Computed values

Formula & Symmetry & Case & Method & Remark & Highest Γ-point phonon frequency [cm⁻¹] \\
\hline
Cu2AlBS4 & No. 82 & (001)-plane biaxial strain: -0.8% & HSE & without LO-TO splitting & 642 \\